Simulation summary

formula, space group, case, functional, remark, result, measured
ordered ScGe0.5Si0.5, "Amm2, #38", -, DFT-PBEsol, -, unit-cell parameter a 3.687 Å; b-axis length 3.964 Å; unit-cell parameter c 9.913 Å; density 4.370 g/cc; ⟨d_NN⟩ 2.623 Å; minimum distance from Sc to its nearest neighbors 2.728 Å, -
PtSTe, -, free-standing 2D crystal, DFT-PBEsol, doubtful, unit-cell parameter a 3.627 Å; thickness between the outermost atoms 2.929 Å, -
GeSi2O6, "C222, #21", +1% [001] uniaxial strain, DFT-PBEsol, -, unit-cell parameter a 5.124 Å; b-axis length 9.000 Å; unit-cell parameter c 5.723 Å; density 2.828 g/cc; ⟨d_NN⟩ 1.631 Å; minimum distance from O to its nearest neighbors 1.615 Å, -
MgCd2HgSe4, Cm, -, DFT-PBEsol, -, unit-cell parameter a 14.23 Å; b-axis length 4.304 Å; unit-cell parameter c 7.396 Å; density 5.701 g/cc; ⟨d_NN⟩ 2.606 Å; β angle of the conventional unit cell 100.2 deg, -
tetragonal WSi2, I4/mmm, -, DFT-PBE, -, unit-cell parameter a 3.230 Å; unit-cell parameter c 7.868 Å; density 9.713 g/cc; ⟨d_NN⟩ 2.612 Å; shortest distance between tungsten and a neighbouring atom 2.629 Å, "a = 3.212, c = 7.88 Å (tetragonal), density = 9870 kg/m³ (C11b)"
Nb2S5, "C2/m, #12", -, DFT-PBEsol, -, unit-cell parameter a 14.36 Å; b-axis length 4.790 Å; unit-cell parameter c 4.970 Å; density 3.364 g/cc; ⟨d_NN⟩ 2.280 Å; β angle of the conventional unit cell 90.96 deg, -
Sr2MnAl3O8, P21, -, PBE+U, -, unit-cell parameter a 5.376 Å; b-axis length 8.881 Å; unit-cell parameter c 8.395 Å; β angle of the conventional unit cell 92.80 deg, -
LaPbAlNbO6, "F-43m, #216", "(111) biaxial strain, ε = +2%", DFT-r2SCAN, -, unit-cell parameter a 7.896 Å; density 7.592 g/cc; ⟨d_NN⟩ 2.075 Å; minimum distance from Nb to its nearest neighbors 2.025 Å; longest Nb bond length in the first coordination shell 2.045 Å; lattice strain perpendicular to the (111) planes -2.259 %, -